Computed values

RPBE//rev-vdW-DF2 run on decomposition of SiH2I2* to SiH2I* + I* over silicon-terminated tetragonal WSi2(112) with preadsorbed chlorine (8.0 atoms/nm²), simulation cell of 1.24 nm² in the surface plane (remark: the layer has a lower arrangement that the search missed; the surface itself rearranges; counts from the reactant's rearranged layer; the top may be too high, as its layer is in a higher form than the reactant's; may include a further rebuilding of the surface; no saddle, and the path may rise further) finished: energy of the proposed path's top relative to the gas-phase reactant = 4.04 eV